Calculated properties

With r²SCAN, we obtain for AlGaAsP (R3m, No. 160) a Young's modulus (Y) of 125 GPa.
Calculations on AlTlSiO4 (Pnma, No. 62) with r²SCAN yield a Young's modulus (Y) of 86 GPa.
With r2SCAN+rVV10, we obtain for Sn4Na3S8 (P2/m, No. 10) a Young's modulus (Y) of 55 GPa.
With r²SCAN, we obtain for tetragonal Mn2Sb (P4/nmm) a Young's modulus (Y) of 50 GPa.